Calculated properties

With r2SCAN on r2SCAN+rVV10 geometries, we obtain for 2H-phase MoS2 (P63/mmc) with 1% Sb-for-S substitution (dopant concentration 3.7×10²⁰ cm⁻³) (layered bulk crystal, periodic neutral dopants, pristine r2SCAN+rVV10 cell, no SOC) (remark: not checked against measurements) a Fermi level below the valence band edge (undoped host with as many holes in jellium) of 0.240 eV.

With TASK on r2SCAN geometries, we obtain for BAs (F-43m) with 3.12% of the As atoms replaced by Si (1.1×10²¹ cm⁻³) (periodic dopants in charge state q = 0, undoped lattice parameters from r2SCAN, w/o SOC) (remark: not checked against measurements) a Fermi level below the valence band edge (undoped host with as many holes in jellium) of 0.440 eV.

Calculations on BP (F-43m) with Be on 3.12% of the B sites (1.3×10²¹ cm⁻³) (periodic array of neutral dopants, at the undoped r2SCAN lattice, no spin-orbit coupling) with TASK on r2SCAN geometries (remark: not checked against measurements) yield a Fermi level below the valence band edge of 0.387 eV and a Fermi level below the conduction band edge of 1.799 eV.

With TASK on r2SCAN+rVV10 geometries, we obtain for 2H-phase WS2 (P63/mmc) with 1% Sb-for-S substitution (dopant concentration 3.7×10²⁰ cm⁻³) (layered bulk crystal, periodic neutral dopants, pristine r2SCAN+rVV10 cell, no SOC) (remark: not checked against measurements) a Fermi level below the valence band edge of 0.258 eV and a Fermi level below the conduction band edge of 1.585 eV.

With HSE06 on r2SCAN geometries, we obtain for ZnSe (F-43m) with 6.25% of the Zn atoms replaced by Na (1.4×10²¹ cm⁻³) (periodic dopants in charge state q = 0, undoped lattice parameters from r2SCAN, w/o SOC) (remark: not checked against measurements) a Fermi level below the valence band edge (undoped host with as many holes in rigid bands) of 0.231 eV and a density of states at the Fermi level (undoped host with as many holes in rigid bands) of 9.2e+21 per eV per cm³.

With TASK on r2SCAN geometries, we obtain for SiGe (space group F-43m) doped with 3.7×10²⁰ cm⁻³ Be occupying 1.56% of the Ge sublattice (ordered alloy, neutral dopants in a periodic supercell, undoped r2SCAN lattice parameters, without SOC) (remark: not checked against measurements) a Fermi level below the valence band edge of 0.300 eV and a Fermi level below the conduction band edge of 1.326 eV.

Calculations on GaAlAs2 (space group P-4m2) with 12.5% of the Al atoms replaced by Cd (1.4×10²¹ cm⁻³) (ordered alloy, neutral dopants in a periodic supercell, undoped r2SCAN lattice parameters, without SOC) with HSE06 on r2SCAN geometries (remark: not checked against measurements) yield a Fermi level below the valence band edge of 0.245 eV and a Fermi level below the conduction band edge of 1.933 eV.

Calculations on GaSb (space group F-43m) doped with 5.5×10²⁰ cm⁻³ C occupying 3.12% of the Sb sublattice (without spin-orbit coupling, r2SCAN+rVV10 cell size and shape kept as before doping, periodically spaced neutral dopants) with r²SCAN (remark: not checked against measurements) yield a Fermi level below the valence band edge (undoped host with as many holes in jellium) of 0.253 eV.

With r²SCAN, we obtain for ZnSe (F-43m) with 6.25% of the Se atoms replaced by N (1.4×10²¹ cm⁻³) (periodic dopants in charge state q = 0, undoped lattice parameters from r2SCAN, w/o SOC) (remark: not checked against measurements) a Fermi level below the valence band edge (undoped host with as many holes in rigid bands) of 0.225 eV and a density of states at the Fermi level (undoped host with as many holes in rigid bands) of 9.5e+21 per eV per cm³.

With TASK on r2SCAN geometries, we obtain for GaP (F-43m) with 6.25% of the Ga atoms replaced by Mg (1.5×10²¹ cm⁻³) (periodic dopants in charge state q = 0, undoped lattice parameters from r2SCAN, w/o SOC) (remark: not checked against measurements) a Fermi level below the valence band edge (undoped host with as many holes in jellium) of 0.353 eV.

Calculations on ZnTe (F-43m) with 6.25% of the Te atoms replaced by As (1.1×10²¹ cm⁻³) (without spin-orbit coupling, r2SCAN+rVV10 cell size and shape kept as before doping, periodically spaced neutral dopants) with r²SCAN (remark: not checked against measurements) yield a Fermi level below the valence band edge (undoped host with as many holes in rigid bands) of 0.252 eV and a density of states at the Fermi level (undoped host with as many holes in rigid bands) of 7e+21 per eV per cm³.

Calculations on AlSb (F-43m) with 6.25% of the Al atoms replaced by Cd (1.1×10²¹ cm⁻³) (without spin-orbit coupling, r2SCAN+rVV10 cell size and shape kept as before doping, periodically spaced neutral dopants) with r²SCAN (remark: not checked against measurements) yield a Fermi level below the valence band edge (undoped host with as many holes in rigid bands) of 0.272 eV and a density of states at the Fermi level (undoped host with as many holes in rigid bands) of 6.2e+21 per eV per cm³.

With HSE06 on r2SCAN geometries, we obtain for GaAlAs2 (space group P-4m2) with 12.5% of the Ga atoms replaced by Zn (1.4×10²¹ cm⁻³) (ordered alloy, neutral dopants in a periodic supercell, undoped r2SCAN lattice parameters, without SOC) (remark: not checked against measurements) a Fermi level below the valence band edge of 0.273 eV and a Fermi level below the conduction band edge of 2.126 eV.

Calculations on Be-doped Si (Fd-3m, 3.12 at.% substitutional Be, 1.5×10²¹ cm⁻³) (periodic dopants in charge state q = 0, undoped lattice parameters from r2SCAN, w/o SOC) with TASK on r2SCAN geometries (remark: not checked against measurements; the Fermi level is uncertain) yield a Fermi level below the valence band edge of 0.728 eV and a Fermi level below the conduction band edge of 1.586 eV.

Calculations on GaP (F-43m) with 6.25% of the P atoms replaced by C (1.5×10²¹ cm⁻³) (periodic dopants in charge state q = 0, undoped lattice parameters from r2SCAN, w/o SOC) with TASK on r2SCAN geometries (remark: not checked against measurements) yield a Fermi level below the valence band edge (undoped host with as many holes in rigid bands) of 0.356 eV and a density of states at the Fermi level (undoped host with as many holes in rigid bands) of 6.9e+21 per eV per cm³.

Calculations on AlSb (F-43m) with 6.25% of the Sb atoms replaced by Ge (1.1×10²¹ cm⁻³) (without spin-orbit coupling, r2SCAN+rVV10 cell size and shape kept as before doping, periodically spaced neutral dopants) with TASK on r2SCAN geometries (remark: not checked against measurements) yield a Fermi level below the valence band edge (undoped host with as many holes in rigid bands) of 0.283 eV and a density of states at the Fermi level (undoped host with as many holes in rigid bands) of 5.9e+21 per eV per cm³.